Simulation summary

* VCrH2 [C2/m]: r2SCAN meta-GGA largest local moment 2.62 Bohr magnetons, magnetization 0.00 T, abs((N_↑ − N_↓)/(N_↑ + N_↓)) at EF 0.0 %, energy by which FM order is favored over the best competing order -163 meV per magnetic atom
* CaMn2O4 [P21/m]: r2SCAN+U+rVV10 largest local moment 3.30 Bohr magnetons, magnetization 0.00 T, energy by which FM order is favored over the best competing order -59.9 meV per magnetic atom [measured: CaMn2O4 (orthorhombic, Pbcm): ordered moment = 3.6 μB (for Mn, 4.2 K)]
* L21 Fe2CrAl: r2SCAN meta-GGA largest local moment 2.40 Bohr magnetons, magnetization 0.00 T, abs((N_↑ − N_↓)/(N_↑ + N_↓)) at EF 0.0 % [measured: saturation moment per atom = 0.417 μB (L21, 4.2 K)]
* Eu2Co6Be9Si2 [R-3m]: GGA-PBE largest local moment 6.45 Bohr magnetons, magnetization 0.00 T, abs((N_↑ − N_↓)/(N_↑ + N_↓)) at EF 0.0 %
* FeRhO3 [R3c]: PBE+U largest local moment 3.77 Bohr magnetons, magnetization 0.00 T, energy by which FM order is favored over the best competing order -144 meV per magnetic atom
* Ba2CoTi2O7 [P-421m]: r2SCAN+U (remark: the magnetic order is undecided) largest local moment 2.49 Bohr magnetons, magnetization 0.00 T, energy by which FM order is favored over the best competing order 0.0 meV per magnetic atom
* CoFeVO4 [Imma]: r2SCAN meta-GGA largest local moment 3.52 Bohr magnetons, magnetization 0.00 T, energy by which FM order is favored over the best competing order -207 meV per magnetic atom
* MnHfN2 [I41/amd]: r2SCAN meta-GGA largest local moment 3.87 Bohr magnetons, magnetization 1.16 T, abs((N_↑ − N_↓)/(N_↑ + N_↓)) at EF 6 %, energy by which FM order is favored over the best competing order 13 meV per magnetic atom
* MnCoAs [P63/mmc]: r2SCAN meta-GGA largest local moment 3.76 Bohr magnetons, magnetization 1.41 T, abs((N_↑ − N_↓)/(N_↑ + N_↓)) at EF 8 %, energy by which FM order is favored over the best competing order 40 meV per magnetic atom
* Ca3MgCo2Ni6 [Pm]: GGA-PBE largest local moment 1.44 Bohr magnetons, magnetization 0.28 T, abs((N_↑ − N_↓)/(N_↑ + N_↓)) at EF 49 %, energy by which FM order is favored over the best competing order 33 meV per magnetic atom
* CrVF5 [C2/c]: r2SCAN+U largest local moment 2.36 Bohr magnetons, magnetization 0.00 T, energy by which FM order is favored over the best competing order -10.8 meV per magnetic atom [measured: saturation moment per atom = 0.123 μB]
* Gd2Mg3Au5 [R-3m]: GGA-PBE largest local moment 6.97 Bohr magnetons, magnetization 0.00 T, abs((N_↑ − N_↓)/(N_↑ + N_↓)) at EF 0.0 %, energy by which FM order is favored over the best competing order -3 meV per magnetic atom
* Cr4C2SCl2 [P63/mmc]: r2SCAN+rVV10 largest local moment 2.35 Bohr magnetons, magnetization 0.00 T, energy by which FM order is favored over the best competing order -299 meV per magnetic atom
* Np3Ir4Ge4 [Immm]: r2SCAN meta-GGA largest local moment 3.63 Bohr magnetons, magnetization 0.18 T, abs((N_↑ − N_↓)/(N_↑ + N_↓)) at EF 16 %, energy by which FM order is favored over the best competing order -26 meV per magnetic atom
* Ba2CuO2Cl2 [I4/mmm]: r2SCAN meta-GGA largest local moment 0.50 Bohr magnetons, magnetization 0.00 T, energy by which FM order is favored over the best competing order -65 meV per magnetic atom
* PrMn2SiC [Cmcm]: GGA-PBE (remark: 4f moments left out) largest local moment 1.32 Bohr magnetons, magnetization 0.46 T, abs((N_↑ − N_↓)/(N_↑ + N_↓)) at EF 5 %, energy by which FM order is favored over the best competing order 15 meV per magnetic atom
* TlCrCl3 [Imma]: r2SCAN+rVV10 largest local moment 3.50 Bohr magnetons, magnetization 0.39 T, abs((N_↑ − N_↓)/(N_↑ + N_↓)) at EF 100 %, energy by which FM order is favored over the best competing order 35 meV per magnetic atom
* K2ZnNiF6 [P4/mmm]: r2SCAN+U largest local moment 1.74 Bohr magnetons, magnetization 0.00 T, energy by which FM order is favored over the best competing order -27 meV per magnetic atom
* Mn2VO6 [P42/mnm]: r2SCAN meta-GGA largest local moment 2.45 Bohr magnetons, magnetization 0.00 T, energy by which FM order is favored over the best competing order -6 meV per magnetic atom
* MnB (manganese monoboride) [I41/amd]: r2SCAN meta-GGA largest local moment 2.25 Bohr magnetons, magnetization 1.52 T, abs((N_↑ − N_↓)/(N_↑ + N_↓)) at EF 6 %, energy by which FM order is favored over the best competing order 11 meV per magnetic atom [measured: MnB (Pnma): saturation moment per atom = 0.96 μB]
* RbVSe2 [Fddd]: r2SCAN+rVV10 largest local moment 1.63 Bohr magnetons, magnetization 0.00 T, energy by which FM order is favored over the best competing order -49 meV per magnetic atom
* ZrMnSi [P-62m]: r2SCAN meta-GGA largest local moment 3.25 Bohr magnetons, magnetization 0.64 T, abs((N_↑ − N_↓)/(N_↑ + N_↓)) at EF 46 %, energy by which FM order is favored over the best competing order 89 meV per magnetic atom
* perovskite potassium vanadium trifluoride: r2SCAN+rVV10 largest local moment 2.22 Bohr magnetons, magnetization 0.00 T, energy by which FM order is favored over the best competing order -51 meV per magnetic atom
* Sr2La2Fe4O11 [P4/mmm]: r2SCAN meta-GGA largest local moment 3.67 Bohr magnetons, magnetization 0.00 T, energy by which FM order is favored over the best competing order -343 meV per magnetic atom